formula & symmetry & functional & average volume per atom [Å³/atom] \\
\hline
KLiO₆Ta₂ & #146 & SevenNet-l3i5 (machine-learned potential) & 12.9 \\